Crystal, Theory, Hole capture barrier ΔEb [eV]
carbon in Al15Ga21N36, "HSE06 configuration-coordinate curves (equal parabolas), with PBE+U band edges corrected to HSE06", 0.352